| Formula | Symmetry | System | Functional | EA [eV] | measured |
|---|---|---|---|---|---|
| Al2Ga2InAs5 | Cm | (010)-oriented surface, 4.1 Å film | DFT-HSE06 | 3.44 | - |
| GaLiCl4 | C2/m | nanosheet, 2 layers | HSE06@PBE | 4.19 | - |
| Sn3ZrS8 | C2/m | nanosheet, 1 layer | r²SCAN+D3(BJ) | 5.82 | - |
| InI | Cmcm | nanosheet, 2 layers | rev-vdW-DF2 | 3.22 | - |
| Ta2O5 | Pmmn | (010)-oriented surface, 19.7 Å film | revPBE | 4.12 | Ta2O5 (phase not stated): electron affinity = 3.3 eV |
| GeC | - | nanosheet | DFT (LDA) | 3.04 | - |
| Mg2LaTaO6 | R-3 | (11-20) surface, 11.1 Å film | DFT-PBEsol | 2.00 | - |
| ordered GaP0.5As0.5 | Pmn21 | (100)-oriented surface, 4.0 Å film | HSE06@PBE | 3.47 | - |
| ZrO2 | C2/m | (100)-oriented surface, 19.0 Å film | revPBE | 2.50 | ZrO2 (phase not stated): electron affinity = 2.5 eV |
| Al2GaN3 | - | (010) surface slab, about 14 Å thick ({110} on the underlying cubic axes), with In for the outermost Al | DFT-PBEsol | 4.28 | - |
| monoclinic Li2CO3 | - | (001)-oriented surface, 8.7 Å film | HSE06@PBE | 0.76 | - |
| rutile GeO2 | P42/mnm | (110) surface, 15.9 Å film | DFT-PBEsol | 6.74 | - |
| CsRbPtCl6 | F-43m | (110) surface, 11.0 Å film | DFT-PBEsol | 4.96 | - |
| 1T-HfS2 | P-3m1 | nanosheet, 1 layer | rev-vdW-DF2 | 5.31 | - |
| lautite (CuAsS) | - | (100)-oriented surface, 5.7 Å film | DFT-r2SCAN | 4.25 | - |
| Ga3P2As | P3m1 | (11-20)-oriented surface, 3.9 Å film | WC | 3.77 | - |